amorphous InGaZnO4 cooled from the melt at 270 K/ps, O atom (bonded to 2 In and 2 Zn; to 2 In and 1 Zn without the defect; 2.80 Å from the defect) at interstitial H (charge -1; as a hydroxyl; nearest metals Zn at 2.6 Å, In at 2.6 Å, In at 2.7 Å, Ga at 3.0 Å and In at 3.4 Å)
functional: r2SCAN
remark: not checked against measurements; a learned potential made the glass; metals trap two of the electrons, and in HSE06 such forms are almost never as stable as charge +1; without the cell's charged background, about 0.2 eV higher per unit of positive charge; with the core hole its sign may differ
initial-state O 1s binding-energy shift (relative to its element's mean in the defect-free film): -0.40 eV
initial-state O 1s binding-energy shift (relative to the same atom without the defect): 0.09 eV